DFT results

* (110) Hf2Co4Ga3 surface [C2/m, no. 12], 11.1 Å film: DFT-r2SCAN (remark: doubtful) mean distance to the nearest neighbour 2.462 Å, distance between the film's outermost nuclei 9.925 Å, shortest distance between two atoms 2.409 Å
* CsClF2 [C2/m, no. 12], point defect Vac_F^×, 32-atom cell: DFT-PBEsol net spin moment of the cell 1 μB, largest spin moment on one atom 0.453 μB
* Ba3IrC3N3 [P63/m], (0001) surface, 11.4 Å film: N12-SX electron affinity 1.36 eV
* Ga3PAs2 [Cmc21], (110) surface, 11.6 Å film: BEEF-vdW calculated smallest direct gap 1.352 eV